rhombohedral Br₄ORb₆ (space group R3̄c) by r2SCAN+rVV10 → m_e* 0.40 m₀
hexagonal Zr₆IrGe₂ (zirconium iridium germanide) (space group P6̄2m) by r²SCAN → Bader volume averaged over Zr sites 17.0 Å³, Bader volume averaged over Ir sites 28.0 Å³, Bader volume averaged over Ge sites 26.0 Å³
monoclinic Sc₂Nb₃Ge₄ (scandium niobium germanide) (space group P2₁/c) by r²SCAN → principal component of the electric field gradient at the scandium site 1.16 ×10²¹ V/m², Sc quadrupolar asymmetry parameter η_Q 0.79, unsigned quadrupole coupling constant (QCC) of Sc 6.17 MHz, position of the highest-frequency peak in the scandium NQR spectrum 1.24 MHz
monoclinic AgBi₂ClSe₃ (space group P2₁/m) by r2SCAN shifted to the HSE06 gap+SOC → refractive index at 589 nm at 37° to the c axis 4.34, index of refraction along b at a wavelength of 589 nm 4.57, index of refraction at 589 nm along a principal axis tilted 23° from a 5.39
tetragonal NSc₂Si₂Y₂ (space group I4/mmm) by r²SCAN (remark: metallic, and in good metals electrons carry most of the heat) → electron thermal conductivity k_e at 300 K (WF law) 6.8 W/m-K, B/G 1.49, longitudinal sound velocity 6.87 km s⁻¹, shear sound velocity 4.09 km s⁻¹, mean sound velocity v_m 4.53 km s⁻¹, Debye temperature 499 K, minimum lattice thermal conductivity 1.1 W/m-K
monoclinic IrCu₂Ga₈ intermetallic (space group C2/m), Ir-193 Mossbauer data by r²SCAN → δ(Ir) relative to metallic Ir 0.25 mm/s
rhombohedral SrCdBiI (strontium cadmium bismuth iodide) (space group R3̄m) by r2SCAN+rVV10 → unsigned quadrupole coupling constant (QCC) of I 53.6 MHz, position of the highest-frequency peak in the iodine NQR spectrum 16.1 MHz
orthorhombic N₃NbP (space group Amm2) by r²SCAN → plasma frequency ω_p 2.11 eV, RMS Fermi velocity 4.06 ×10⁵ m/s, product of resistivity and mean free path 45.6 ×10⁻¹⁶ Ω m², min. plasma freq. 0.64 eV, maximum plasma energy ħω_p 3.52 eV, ρ × λ (best axis) 16.5 ×10⁻¹⁶ Ω m²
MgMnNi4 (space group F-43m) by r²SCAN → total magnetic moment per atom 1.01 μ_B/atom
monoclinic Ag₂AsKSSe₃ (space group Cm) by r2SCAN+rVV10 → splitting of the top two valence bands 0.70 eV
orthorhombic Zr₂Rh₂Al intermetallic (space group Immm) by r²SCAN → plasma frequency ω_p 4.23 eV, RMS Fermi velocity 4.00 ×10⁵ m/s, product of resistivity and mean free path 12.5 ×10⁻¹⁶ Ω m², min. plasma freq. 3.15 eV, maximum plasma energy ħω_p 5.17 eV, ρ × λ (best axis) 9.27 ×10⁻¹⁶ Ω m²
triclinic Hf₇ZrO₁₆ (hafnium zirconium oxide) (space group P1̄) by r²SCAN → shear modulus G 102 GPa, elastic modulus (E) 262 GPa, Poisson ratio (ν) 0.29, crystal density 9.55 g/cm³, K 193 GPa, A_U 0.60